First-principles data

## Mg13Ni4VO18 [C2]
r2SCAN+U results
energy of formation: -2.60 eV/atom

## MgInAsTe [P-3m1]
r2SCAN+rVV10 results
energy of formation: -0.52 eV/atom

## B2AsP [Pmc21]
r2SCAN+rVV10 results
energy of formation: -0.28 eV/atom

## ZnSiAs2 [Pmc21]
r2SCAN meta-GGA results
energy of formation: -0.25 eV/atom
expt.: ZnSiAs2 (I-42d): formation enthalpy -92.9 kJ/mol